Calculated properties

indium gallium oxide (amorphous, 3 In per 1 Ga), In atom (neighbours O at 2.11, 2.14, 2.16 and 2.21 Å; nearest metal In at 2.90 Å; 2.14 Å from the defect) with the most spin in its sphere at an O vacancy with one H 3.4 Å away (charge 0; as H on metal; the missing O was bonded to 2 In and 1 Ga; the metals nearest to the vacant site are In at 2.0 Å, In at 2.1 Å, In at 3.4 Å, In at 3.5 Å and In at 3.7 Å) by DFT-r2SCAN (remark: a learned potential made the glass; this form is never the stable one in HSE06) → l = 0 component of the spin population in the atom's PAW augmentation sphere 0.083 electrons, atomic p spin population (PAW sphere) 0.063 electrons, d component of the site-projected spin magnetisation (PAW sphere) 0.009 electrons
TaF5* → TaF4* + F* on I-precovered, Si-terminated TaSi2(10-12) (6.5 I/nm²), periodic surface cell of 1.53 square nanometres by rev-vdW-DF2 (remark: this method missed its lab check on clean surfaces' barriers; the search may have missed a lower arrangement of the layer) → transition-state level on the energy profile, with the gas-phase reactant as zero 1.00 eV
solid Fe(C7H4F6P)2, molecular crystal, space group C2/c, 2 formula units per primitive cell by rev-vdW-DF2 → ⟨Fe–C⟩ 2.044 Å, smallest intermolecular F–H separation 2.42 Å, smallest intermolecular P–H separation 2.99 Å, shortest intermolecular fluorine–fluorine contact distance 2.84 Å
reaction Sc(N(CH3)2)3* → Sc(N(CH3)2)2* + N(CH3)2* on Al/Sc-terminated Al3Sc(111) precovered with 3.4 N(CH3)2 per nm², periodic surface cell of 2.03 square nanometres by harmonic transition-state theory on r2SCAN+rVV10//rev-vdW-DF2 (remark: the same calculation in rev-vdW-DF2 missed its lab check on clean surfaces' barriers; the layer rearranges into a higher form than its reference, and a lower one may exist; may be too fast, as any rise to the separated fragments isn't counted) → log10 of the reactive uptake coefficient at 300 °C, excluding site blocking by the layer -6.4
indium gallium oxide (amorphous, 1 In per 1 Ga), Ga atom (neighbours O at 1.81, 1.83, 1.84 and 1.89 Å; nearest metal In at 2.97 Å; 2.3 Å from the defect) at an O vacancy (charge +2; the missing O was bonded to 1 In and 2 Ga; nearest metals Ga at 2.2 Å, Ga at 2.3 Å, In at 2.5 Å, Ga at 2.8 Å and Ga at 3.6 Å) by LAK on r2SCAN geometries (remark: such values missed their lab check; a learned potential made the glass) → C_Q(⁷¹Ga) -20.9 MHz, η (EFG) 0.80
vacant O site near the interface of Al-doped HfO2/SiO2 on Si(001), 0.8 Å into the amorphous SiO2 from interface 2, the first interface of SiO2 with HfO2, total charge +1, reaction: among the atoms of Si-H-Si, a step that breaks Si-H, O-Si and Hf-O and forms Si-Si, O-Hf, O-Hf, O-H, O-Hf and O-Al by HISS (remark: one path at one site in one model; an end point may not be fully relaxed; may include a change elsewhere in the stack; the products have a lower arrangement; the start differs between HSE06 and r2SCAN; not checked against measurements) → reaction energy, ΔE 1.45 eV
aluminium nitride, Zn-for-Al substitution complexed with a Ca-for-Al substitution, charge -1, spin 1/2, about Cs symmetry, nucleus: Al with 4 N at 1.86 to 1.89 Å, 1.86 Å from the atom with the most spin, mean of 2 alike by DD-PBE0 on HSE06 geometries (remark: the isotropic part lacks core polarization) → isotropic component of the aluminum-27 hyperfine interaction -28.0 MHz, b(²⁷Al) = (A∥ − A_iso)/2 0.85 MHz
NH2/NH-terminated β-Si3N4(0001) (6.0 NH2 nm⁻², 6.0 NH nm⁻²), reaction N-H* + NiCp2 → N-Ni(C5H5)* + CpH (first ligand exchange), 1.50 nm² simulation cell by RPBE//r2SCAN+rVV10 (remark: r2SCAN+rVV10 missed its lab check on barriers; a second program differs on some of this step's energies) → energy barrier measured from the adsorbed state 2.41 eV, saddle-point energy relative to the separated reactants 2.67 eV, energy barrier of the reverse surface reaction, from adsorbed products 1.38 eV, energetic span of the reaction path, desorption included (largest rise from any state to a later one) 2.67 eV